Calculated properties

At the r2SCAN meta-GGA level, TiNbMo₂N₄ in #164 shows a mean atomic volume of 10.1 Å³ per atom.